We ran r²SCAN on a neutral bismuth interstitial in Ru2BiO6 (P-31m, #162) (27-atom cell) and found that its density of states within about 0.4 eV of the Fermi level is 0.602 states/eV per atom.
We ran HSE06 on a neutral vacant titanium site in TiNb2 (I4/mmm, #139) (27-atom cell) and found that its density of states within about 0.4 eV of the Fermi level is 1.147 states/eV per atom.
When Cd2Si (Fm-3m) is calculated with WC, the density of states within about 0.4 eV of the Fermi level is 0.267 states/eV per atom.
When Zr3S (I-4) is calculated with r2SCAN+SOC, the density of states within about 0.4 eV of the Fermi level is 0.735 states/eV per atom.
We ran HSE06 on WPt9Cu2 (P4/mmm, #123) and found that its density of states within about 0.4 eV of the Fermi level is 0.630 states/eV per atom.
We ran HSE12s on a neutral vacant gold site in ordered Ba0.75Sr0.25Au (Im-3m, #229) (32-atom cell) and found that its density of states within about 0.4 eV of the Fermi level is 0.677 states/eV per atom.
When GdRu3B2 (P6/mmm) is calculated with HISS, the density of states within about 0.4 eV of the Fermi level is 0.299 states/eV per atom, the spin polarisation near the Fermi level is 18.23 % and the largest spin moment on one atom is 7.284 μB.
We ran N12 on 4Hb-TaS2 and found that its density of states within about 0.4 eV of the Fermi level is 0.522 states/eV per atom.
When a boron-for-sulfur substitution in rock salt ScS (Fm-3m, #225) (3.7% B) is calculated with OFR2, the density of states within about 0.4 eV of the Fermi level is 0.495 states/eV per atom.
When Nb3S4 (P63/m) is calculated with AM05, the density of states within about 0.4 eV of the Fermi level is 0.411 states/eV per atom.
We ran r2SCAN+SOC on Ag3Pd2Sn (C2, #5) and found that its density of states within about 0.4 eV of the Fermi level is 0.336 states/eV per atom and its energy of mixing from Pd5Sn and Ag5Sn in the R32 structure is -20.68 meV/atom.
We ran PBEsol on Sn substituting for In in Zr2PdCu3In2 (P-4m2) (1 in 8) and found that its density of states within about 0.4 eV of the Fermi level is 0.285 states/eV per atom.
When ordered Ta0.5Nb0.5W1.75Mo0.25 (P3m1, #156) is calculated with HSE06, the density of states within about 0.4 eV of the Fermi level is 0.389 states/eV per atom.
We ran r²SCAN on a gallium-for-zinc substitution in BaMgZn2Al2 (P-3m1, #164) (1 in 8) and found that its density of states within about 0.4 eV of the Fermi level is 0.436 states/eV per atom.
When an aluminum-for-germanium substitution (site 2 of 3) in ScGe2 (C2/c, #15) (1 in 32) is calculated with HSE06, the density of states within about 0.4 eV of the Fermi level is 0.328 states/eV per atom.
When a sodium-for-indium substitution (11-fold site) in Ni2In3 (P-3m1, #164) (1 in 27) is calculated with PBEsol, the density of states within about 0.4 eV of the Fermi level is 0.355 states/eV per atom.
When ordered Hf0.5Zr3Ti2.5FeSe2 (Cm, #8) is calculated with HSE06, the density of states within about 0.4 eV of the Fermi level is 0.480 states/eV per atom.
When Ti3Rh2NiGaAl2 (Amm2) is calculated with PBEsol, the density of states within about 0.4 eV of the Fermi level is 0.586 states/eV per atom.
We ran PBEsol on a nickel-for-silicon substitution (4-fold site) in Sr2MgAu4Si3 (P-4m2, #115) (1 in 12) and found that its density of states within about 0.4 eV of the Fermi level is 0.446 states/eV per atom.
When LaAuAgGe2 (I-4m2, #119) is calculated with r2SCAN+rVV10, the density of states within about 0.4 eV of the Fermi level is 0.253 states/eV per atom.
We ran r²SCAN on a platinum-for-gold substitution (next to 6 Au and 6 Cu) in Au7Cu2 (P-31m, #162) (1 in 21) (remark: doubtful) and found that its density of states within about 0.4 eV of the Fermi level is 0.241 states/eV per atom.
We ran r²SCAN on a neutral Pd-on-Au antisite in PtPd3Au2 (P4/mmm) (24-atom cell) and found that its density of states within about 0.4 eV of the Fermi level is 1.123 states/eV per atom.
We ran r²SCAN on a neutral Rh vacancy in Ti2RhCo5 (I4/mmm) (32-atom cell) and found that its density of states within about 0.4 eV of the Fermi level is 0.715 states/eV per atom, its spin polarisation near the Fermi level is -83.52 %, its net spin moment of the cell is 20.79 μB and its largest spin moment on one atom is 1.444 μB.
We ran HSE06 on LaRhAl11 (P-1, #2) and found that its density of states within about 0.4 eV of the Fermi level is 0.324 states/eV per atom.